Calculated properties

| Compound | Space group | Case | Method | Result |
|---|---|---|---|---|
| Ti2SiGe3 | C2 | - | GGA-PBEsol | volume 15.1 A^3/atom |
| Co6PtNi | C2/m | +1.2% uniaxial strain along [100] | HSE06 hybrid DFT | mean density of states in a window of roughly ±0.2 eV centred on E$_F$ 0.387 states/eV per atom; spin polarisation near the Fermi level -47.98 %; largest on-site spin moment 2.081 μ_B |